First-principles data

At the r2SCAN meta-GGA level, Co2In2Si3 (space group R-3m) shows a theoretical energy band gap of 0.00 eV.
According to r²SCAN+rVV10, Co2RuSb4 (space group C2/m, #12) has a ΔHf of -0.04 eV per atom.
At the r²SCAN+U level, AcCuO3 (space group Pm-3m, #221) shows a density ρ of 9.35 g cm⁻³ and an energy relative to competing phases of -37 meV per atom.
According to r²SCAN+rVV10, OsSb2O7 (space group P21/c, #14) has a theoretical energy band gap of 0.19 eV.
According to r2SCAN meta-GGA, MnTiN2 (space group Pna21, #33) has an O2 mass uptake (step 1) of 2.4 %.
According to r²SCAN+U, CrO(PO4) (space group Pnma) has a ΔHf of -2.08 eV per atom.
According to r²SCAN+U, 2H-CuFeO2 has a ΔHf of -1.27 eV per atom. In the lab, CuFeO2 (R-3m) shows a formation enthalpy of -122.5 kcal/mol (298 K).
At the r2SCAN meta-GGA level, WFeC (space group Pnma, #62) shows a bulk elastic modulus of 294 GPa.
At the r2SCAN meta-GGA level, Ti5Co2Pd13 (space group P4/mmm, #123) shows a V/N of 14.4 A^3/atom.
At the r²SCAN+rVV10 level, SbAs (space group P2/m, #10) shows a net spin moment of 0.00 μB per atom.
At the r2SCAN meta-GGA level, VSi2 (space group I4/mmm, #139) shows a density ρ of 4.72 g cm⁻³, an energy relative to competing phases of 74 meV per atom, an atomization energy per atom of 5.05 eV per atom and a total DOS at the Fermi energy of 0.38 per eV per atom. In the lab, VSi2 (P6222) shows a density of 4.6 g/cm³ (300 K).
At the r2SCAN meta-GGA level, Mg3InN3 (space group P2/m, #10) shows a density ρ of 4.04 g cm⁻³, an energy relative to competing phases of 55 meV per atom and an atomization energy per atom of 3.76 eV per atom.
At the HSE06 hybrid DFT level, KBa5Hf4RuTcO18 (space group P2/m, #10) shows a theoretical energy band gap of 1.14 eV.
At the r2SCAN meta-GGA level, AuGaHfO3 (space group P-1) shows a density ρ of 9.94 g cm⁻³, an energy relative to competing phases of 71 meV per atom, an atomization energy per atom of 5.96 eV per atom and a total DOS at the Fermi energy of 0.07 per eV per atom.
At the HSE06 hybrid DFT level, Li3AlSiO4(CO3) (space group P-1) shows a ΔHf of -2.43 eV per atom.
According to r2SCAN meta-GGA, the (21-30) face of ZnZrN2 (space group P63mc, #186) has a surface energy per unit area of 1.50 J m⁻².
According to r²SCAN+rVV10, BaSrAu2As2 (space group Pnnm) has a V/N of 25.7 A^3/atom.
At the PBEsol+DMFT at 600 K with U = 6.5 eV and a fixed double counting, paramagnetic level, Ca3TiN3 (space group Cmcm) (u: 6.5, double counting: fixed, bands: pbesol, kelvin: 600) shows a PM-state E_gap (DMFT) of 0.0 eV, a DMFT mass renormalization of 1.62, a γ_DMFT per f.u. of 5.3 mJ/(mol K²), a maximum single-axis long-lived local moment of the paramagnetic phase from DMFT of 0.32 μ_B and a maximum DMFT instantaneous local moment √⟨m_z²⟩ of 1.51 μ_B.
At the r2SCAN meta-GGA level, the (01-12) surface of CaMg3Zn2P4 (space group P-3m1) shows a surface energy per unit area of 0.60 J m⁻².
At the r2SCAN meta-GGA level, the (100) face of KWO3 (space group Pm-3m, #221) shows a surface energy per unit area of 1.12 J m⁻².
According to HSE06 hybrid DFT, Cu5O4F (space group P1) has a largest atomic magnetic moment of 0.73 μ_B, a saturation magnetisation μ_0M_s of 0.00 T and an energetic preference for ferromagnetism over the lowest-lying alternative ordering of -19 meV per magnetic atom.
According to r2SCAN meta-GGA, Zr3As (space group I4/mmm) has a V/N of 20.6 A^3/atom.
According to HSE06 hybrid DFT, RbAu (space group Pm-3m, #221) has a theoretical energy band gap of 0.31 eV.
At the r²SCAN+U level, Cr2O3 (space group P321, #150) shows a density ρ of 5.20 g cm⁻³ and an energy relative to competing phases of 36 meV per atom. Experiment gives Cr2O3 (hexagonal, R-3c) a density of 5.22 g/cm³ (298 K).
At the r2SCAN meta-GGA level, Pa3Si (space group Pm-3n) (remark: the magnetic order is undecided) shows a largest atomic magnetic moment of 0.84 μ_B, a saturation magnetisation μ_0M_s of 0.48 T, a magnitude of the spin polarization at the Fermi level of 23 % and an energetic preference for ferromagnetism over the lowest-lying alternative ordering of 3 meV per magnetic atom.
According to r2SCAN meta-GGA, Y3Co13B2 (space group P6/mmm) has a net spin moment of 0.97 μB per atom.
At the r2SCAN meta-GGA level, the (10-12) surface of 6H-SiC (space group P63mc) (remark: may be polar) shows a surface energy per unit area of 3.60 J m⁻². Experimentally, SiC (phase not stated) has a mean surface energy of 2.8 J/m² (ceramic).
According to r²SCAN+rVV10, YAl3Se6 (space group P1, #1) has a ΔHf of -1.27 eV per atom.
At the r2SCAN meta-GGA level, the (01-12) surface of U5Co3Ni (space group P3m1) shows a surface energy per unit area of 1.74 J m⁻².
According to r²SCAN+rVV10, CuWF8 (space group P21, #4) has a net spin moment of 0.00 μB per atom.
According to r2SCAN meta-GGA, EuPtTiTe5 (space group Cm, #8) has a ΔHf of -0.91 eV per atom.
According to DFT (PBEsol), HfNbMn4 (space group P63mc, #186) (remark: the magnetic order is undecided) has a net spin moment of 0.23 μB per atom.